Calculated properties

## rutile-type CrO2
SCAN results
cell length a: 4.398 angstrom
lattice parameter c: 2.909 angstrom
experiment: a = 4.421 Å (rutile)

## β-PbO2 (P42/mnm, #136)
MS2 results
cell length a: 5.003 angstrom
lattice parameter c: 3.403 angstrom
experiment: a = 4.941, c = 3.374 Å (plattnerite)

## CuCdSe2O6 (P21/c, #14)
PBE0 results
calculated Eg^dir: 4.79 eV

## DyNiSb (F-43m)
revPBE+D3 results
formation energy from the elements: -0.95 eV atom⁻¹

## Ruddlesden-Popper TiSr2O4
DFT-r2SCAN results
remark: the highest of several in any direction
ωLO(Γ): 723 1/cm

## rhombohedral B4C (R-3m)
r2SCAN+D3 results
polycrystalline shear modulus G: 190 GPa
Young's modulus (isotropic average): 449 GPa
Poisson's ratio (polycrystalline average): 0.183
c11: 528 GPa
c12: 115 GPa
c13: 72.4 GPa
experiment: shear modulus 197.3 GPa (ceramic, 298 K, ultrasonic), Young's modulus 441 GPa (ceramic, hot pressed), Poisson's ratio 0.2 (ceramic, 296 K, hot pressed, porosity <5%)

## K2S (Fm-3m), on the r2SCAN+rVV10 structure
an optimally tuned hybrid results
calculated band gap Eg: 4.88 eV

## galenobismutite (Bi2PbS4)
DFT-PBEsol results
formation energy from the elements: -0.44 eV atom⁻¹